Li₃TbHg₄ (space group Im3̄m, no. 229) was studied in DFT-r2SCAN, where its theoretical density equals 9.56 g/cm^3, its energy relative to competing phases equals 102 meV per atom and its total density of states (TDOS) at EF equals 0.68 per eV per atom.
Within DFT-PBE, Cu₃SiSe₄ (space group I4̄2m, no. 121) is found to have a theoretical density of 5.25 g/cm^3, a cohesive energy (E_coh) of 3.49 eV/atom and a total density of states (TDOS) at EF of 0.71 per eV per atom.
Within DFT-r2SCAN, Mn8Fe3Ni5 (space group Pm-3m) is found to have a maximum on-site magnetic moment of 3.46 μ_B, a saturation magnetic polarisation Js of 2.05 T, a Fermi-level spin polarization magnitude of 99 % and an E(lowest non-FM order) − E(FM) of 71.5 meV per magnetic atom.
RaFeO₃ (space group C2/m, no. 12) was studied in r²SCAN+U, where its maximum on-site magnetic moment equals 1.82 μ_B, its saturation magnetic polarisation Js equals 0.00 T and its E(lowest non-FM order) − E(FM) equals -29 meV per magnetic atom.